Simulation summary

crystal & space group & system & measured & theory & remark & surface energy [J/m²] \\
\hline
cubic Ti$_{7}$Ru$_{3}$Pt$_{6}$N$_{3}$ (100) surface & #221 & - & - & r²SCAN & - & 2.2 \\
tetragonal Sr$_{3}$Ir$_{8}$Ge$_{7}$Si (001) surface & #99 & - & - & r²SCAN & - & 0.3 \\
4H-SiC (21-30) surface & #186 & - & SiC (hexagonal, P63mc): mean surface energy 3 J/m² & r²SCAN & - & 3.1 \\
monoclinic CsBaSiTe$_{3}$ (001) surface & #12 & - & - & r²SCAN & may be polar & 0.5 \\
orthorhombic Cs$_{2}$PtAu$_{2}$ (041) surface & #64 & - & - & r²SCAN+rVV10 & - & 0.4 \\
cubic Co$_{15}$Ga$_{16}$Sn (110) surface & #225 & - & - & r²SCAN & - & 1.1 \\
langasite-type Ca$_{3}$Ga$_{2}$Ge$_{4}$O$_{14}$ (11-21) surface & - & - & - & r²SCAN & may be polar & 1.2 \\
monoclinic ordered In$_{0.875}$Al$_{0.125}$As (11-2) surface & #5 & - & - & r²SCAN+rVV10 & - & 0.7 \\
cubic LiBaSrOsO$_{6}$ (111) surface & #216 & - & - & r²SCAN & - & 0.7 \\
tetragonal TlAgCd$_{2}$Se$_{4}$ (100) surface & #82 & - & - & r²SCAN & perhaps lowered by a distortion & 0.4 \\
Mn2Sc3AlO8 & P4332 & (100) surface & - & r²SCAN & - & 1.3 \\
tetragonal Rb$_{2}$TeCl$_{4}$ (301) surface & #139 & - & - & r²SCAN+rVV10 & - & 0.2 \\
La2Ir & Pnma & (201) surface & - & r²SCAN & - & 0.7 \\
tetragonal TaHg$_{2}$Ga (100) surface & #123 & - & - & r²SCAN & - & 0.7 \\
Cu5Be10Co3Ga2O10 & P3m1 & (10-13) surface & - & r²SCAN & - & 1.6 \\
tetragonal Ca$_{4}$AuSb$_{2}$ (100) surface & #122 & - & - & r²SCAN & perhaps lowered by a distortion & 0.6 \\